[DFT-PBEsol] ZnO, (110) film, about 9 Å thick: workfunction = 5.18 eV
[DFT-r2SCAN] monoclinic ZrSnSe4 (C2/m), free-standing 2D crystal, layer count 1: workfunction = 6.09 eV
[DFT-PBE] Pt3Au2Cu (C2/m), (100) surface, 8.5 Å film: workfunction = 5.25 eV
[DFT-PBE] GaAlSb2 (Cm), (010) surface, 11.2 Å film: workfunction = 4.27 eV
[DFT-PBEsol] IrPd2NiGe2 (P-4m2), (001) surface, 6.4 Å film: workfunction = 4.78 eV
[AM05] cubic SrPtSi (P213), (001) facet, 6.5 Å thick layer: workfunction = 2.89 eV
[DFT-PBE] TiWO4 (P-421m), (100) surface, 9.6 Å film: workfunction = 5.01 eV
[DFT-PBEsol] WNi (P4/mmm), (101) surface, 10.8 Å film: workfunction = 5.17 eV